First-principles data

ordered Mg<sub>5</sub>N<sub>2</sub>Se<sub>0.5</sub>S<sub>1.5</sub> [No. 1] was studied in TM, where its electron effective mass m* equals 0.23 m_0.
AlFeKH<sub>6</sub> [No. 149] was studied in DFT-HSE06, where its electron effective mass m* equals 1.49 m_0.
Within HISS, C24H56BiI9N4 [P-1] (+3% uniaxial strain along [010]) is found to have an electron effective mass m* of 5.46 m_0.
Ba2TlNbO6 [R-3] was studied in DFT (LDA), where its electron effective mass m* equals 0.35 m_0.
Within DFT-r2SCAN, BiAlO<sub>3</sub> [No. 12] (under biaxial strain of -2% in the (001) plane) is found to have an electron effective mass m* of 0.72 m_0.
C<sub>4</sub>H<sub>7</sub>I<sub>2</sub>NS<sub>2</sub> [No. 9] (at p = 2.5 GPa) was studied in HSE06+D3(BJ) (remark: doubtful), where its electron effective mass m* equals 7.86 m_0.
ilmenite-type LiNbO3 [R-3] (+2.25% uniaxial strain along [1-100], other dimensions held) was studied in DFT-PBEsol (remark: doubtful), where its electron effective mass m* equals 2.35 m_0.
Within r²SCAN+rVV10, ordered Sn<sub>0.5</sub>Ge<sub>1.5</sub>O<sub>3</sub> [No. 146] is found to have an electron effective mass m* of 1.34 m_0.
Within GLLB-SC, ordered Al<sub>1.5</sub>Ga<sub>0.5</sub>Se<sub>3</sub> [No. 8] (under biaxial strain of +3% in the (001) plane, other dimensions fixed) is found to have an electron effective mass m* of 0.34 m_0.
C12H6Te6 [C2/c] was studied in r²SCAN+D3(BJ)-ATM+SOC (remark: doubtful), where its electron effective mass m* equals 1.50 m_0.
ordered AgZnAl<sub>0.5</sub>Ga<sub>0.5</sub>Se<sub>3</sub> [No. 1] was studied in DFT-PBEsol (remark: doubtful: the gap is so narrow that the bands may be inverted), where its electron effective mass m* equals 0.07 m_0.
Within vdW-DF-cx, La<sub>2</sub>MgSiSe<sub>6</sub> [No. 148] is found to have an electron effective mass m* of 0.47 m_0.
C20H17ClN2O4 [P1] was studied in optB88-vdW (remark: doubtful), where its electron effective mass m* equals 6.21 m_0.
Within HSE06+D3(BJ), C<sub>4</sub>H<sub>10</sub>N<sub>2</sub>O<sub>4</sub> [No. 14] (remark: doubtful) is found to have an electron effective mass m* of 4.09 m_0.
Within HSE06+D3(BJ), Se [C2221] (-3% uniaxial strain along [010], other dimensions held) is found to have an electron effective mass m* of 0.62 m_0.
Ag<sub>2</sub>CdC<sub>2</sub>O<sub>6</sub> [No. 147] was studied in DFT-r2SCAN, where its electron effective mass m* equals 0.53 m_0.
Cd<sub>4</sub>Hg<sub>2</sub>S<sub>3</sub>Se<sub>3</sub> [No. 156] (lattice parameters set to Hg<sub>2</sub>Zn<sub>4</sub>S<sub>3</sub>Se<sub>3</sub> values) was studied in DFT-HSE06, where its electron effective mass m* equals 0.11 m_0.
Within HSE06+D3, CB<sub>4</sub>Cl<sub>6</sub>O [No. 160] (remark: doubtful: two programs disagree under rVV10) is found to have an electron effective mass m* of 2.53 m_0.
Within DFT-HSE06, CdK<sub>2</sub>GeTe<sub>4</sub> [No. 121] is found to have an electron effective mass m* of 0.34 m_0.
C<sub>6</sub>H<sub>5</sub>BrN<sub>2</sub> [No. 2] (at p = 2 GPa) was studied in rVV10 (remark: doubtful), where its electron effective mass m* equals 1.94 m_0.
MoBa<sub>2</sub>O<sub>5</sub> [No. 107] was studied in DFT-r2SCAN, where its electron effective mass m* equals 2.58 m_0.
C<sub>7</sub>Br<sub>9</sub>N [No. 43] was studied in r²SCAN+D4 (remark: doubtful), where its electron effective mass m* equals 3.61 m_0.
Sn4H6Cl10Si4 [P-1] was studied in DFT (LDA) (remark: doubtful), where its electron effective mass m* equals 1.41 m_0.
BiBaBS<sub>4</sub> [No. 12] was studied in DFT-PBEsol (remark: doubtful), where its electron effective mass m* equals 0.57 m_0.